Computed values

## C9H5N (P-1)
HSE06+D3 results
theoretical smallest direct gap: 4.007 eV

## yttrium disilicide (YSi2) (Cmcm)
GGA-PBEsol results
formation energy: -0.58 eV/atom

## MgIn2SiN4 (I-42m)
r²SCAN results
mean electron effective mass: 0.21 m_e

## HgPb4S5 (R-3m)
HSE06 results
theoretical smallest direct gap: 1.048 eV

## Hf5TaSiC3 (P3m1)
r²SCAN results
remark: doubtful: two programs disagree under PBEsol
extinction coefficient at 589 nm: 2.958
extinction coefficient at 193 nm: 1.905

## CaMnF6 (C2/m)
r²SCAN results
density: 2.890 g/cm³
mean distance to the nearest neighbour: 1.865 Å
lattice constant a: 9.310 Å
lattice constant b: 5.744 Å
lattice constant c: 5.437 Å
β of the conventional cell: 124.3 °
expt.: CaMnF6 (LiSbF6 type, R-3): density = 3.07 g/cm³ (powder, X-ray density)

## MoTaS4 (P-6m2), -1% uniaxial strain along [0001]
LDA results
volume: 17.3 Å³/atom

## SrWF6 (Fm-3m), started as I4/m
GGA-PBEsol results
density: 3.871 g/cm³
mean distance to the nearest neighbour: 2.019 Å
lattice constant a: 8.713 Å
shortest distance from W to another atom: 1.966 Å

## copper indium ditelluride (CuInTe2) (Pm)
r²SCAN+D3(BJ) results
remark: without LO-TO splitting
highest zone-center phonon frequency: 198 cm-1

## Ti6CoS2 (P-62m)
PBEsol+DMFT results
largest lasting moment of a d shell in the paramagnet: 0.153 μB
largest instantaneous moment of a d shell: 1.630 μB
mass enhancement of the quasiparticles: 1.214

## Cu2MnTiS4 (Fmm2), on the lattice of Cu2MnZrS4
r²SCAN results
elastic Debye temperature: 305.8 K

## Ag2PtI3Br (Amm2), on the lattice of K2PtI3Br
PET-OMat-S (machine-learned potential) results
lowest optical phonon at the zone centre (negative if imaginary): -44.95 cm⁻¹